DFT results

compound & space group & system & theory & remark & result \\
\hline
pseudomorphic Pt overlayer on bare WC(0001)-W & - & - & rev-vdW-DF2 & the same calculation in r2SCAN+rVV10 missed its lab check on wetting; the program warned about an electronic state & binding energy per atom of the first monolayer relative to free atoms (positive = bound) 6.99 eV \\
amorphous 1:3:2 indium-gallium-zinc oxide & - & Ga atom (neighbours O at 1.81, 1.81, 1.85 and 1.94 Å; nearest metal Ga at 2.99 Å; 1.97 Å from the defect) at an O vacancy (charge +2; the missing O was bonded to 2 In and 1 Ga; nearest metals Ga at 2.0 Å, Ga at 2.4 Å, In at 2.4 Å, In at 3.0 Å and Ga at 3.0 Å) & HSE06 on r²SCAN geometries & such values missed their lab check; a learned potential made the glass; includes a lasting rearrangement of the glass & ⁷¹Ga C_Q 19.4 MHz; η$_{Q}$ 0.33 \\
amorphous 2:1:1 indium-gallium-zinc oxide & - & In atom (bonded to 6 O at 2.09 to 2.61 Å), quenched structure 2, no defects & r²SCAN with semicore states & such values missed their lab check, which had only other elements; a learned potential made the glass & ¹¹⁵In nuclear quadrupole coupling constant (C_Q) 170 MHz \\
gas-phase dissociative ionization e⁻ + La(iPrCp)2 → La(iPrCp) + iPrCp⁺ (rearranged) + 2 e⁻ & - & - & B2GP-PLYP-D3(BJ)//ωB97X-D3(BJ) & not checked against measurements; a ground state's spin is unsure & thermodynamic threshold (T = 0 K) 11.47 eV \\
Hf$_{0.5}$Zr$_{0.5}$O$_{2}$ + 3.12 at.% Ca (cation basis), orthorhombic Pbca, antipolar, with 1.56% of O sites empty to balance the dopant charge & - & Zr$_{16}$Hf$_{15}$CaO$_{63}$ SQS supercell, one configuration, matched to the polar phase's (001) plane at -3% biaxial strain, own lowest-energy orientation & r²SCAN+rVV10 & - & Bader charge of Ca (average) 1.58 e; Bader charge of Hf (average) 2.72 e; Bader charge of Zr (average) 2.68 e; Bader charge of O (average) -1.35 e \\
diamond cubic silicon & Fd$\bar{3}$m & vanadium at a substitutional site, charge 0, spin 1/2, about D2d symmetry, nucleus: V with 4 Si at 2.45 to 2.46 Å, part of the defect and with the most spin & r²SCAN on HSE06 geometries & not checked against measurements; the ground state is unsure; sensitive to the k-mesh & C$_{Q}$(⁵¹V) -4.36 MHz \\
OH-terminated amorphous SiO$_{2}$ (4.1 OH nm⁻²) & - & loss peak (mostly the symmetric C-H stretch of CH2 bonded to C and N) in the infrared difference spectrum (after less before, reacting groups only, field normal to the surface, 20 cm-1 line width) of the step O-H* + O-Hf(NEtMe)3* → (O)2Hf(NEtMe)2* + HNEtMe (earlier: Hf(NEtMe)4 binds at O-H and loses NEtMe as HNEtMe), cell area 1.5 nm² & r²SCAN+rVV10 & such values missed their lab check in r2SCAN+rVV10; one small patch, and a learned potential made the glass; the product may have lower forms & harm. freq. 2938 cm⁻¹ \\
tetragonal (P42/nmc) phase of ZrO$_{2}$ doped with Ca on 3.12% of cation sites, with 1.56% of the O sites vacant for charge compensation & - & Zr$_{31}$CaO$_{63}$ SQS supercell, one configuration, matched to the polar phase's (111) plane at -3% biaxial strain, own lowest-energy orientation & LDA & not checked against measurements & tr(ε$_{∞}$)/3 5.48 \\